crystal & space group & functional & magnetocrystalline anisotropy per volume (positive for an easy axis) [MJ/m³] & orbital moment of the most magnetic element [μB] & Poisson's ratio (Hill average) & longitudinal speed of sound in a polycrystal [km/s] & transverse speed of sound in a polycrystal [km/s] & elastic Debye temperature [K] \\
\hline
TiFe$_2$In & P4/mmm & rVV10 & -0.255 & 0.029 & 0.276 & 5.611 & 3.119 & 426.0 \\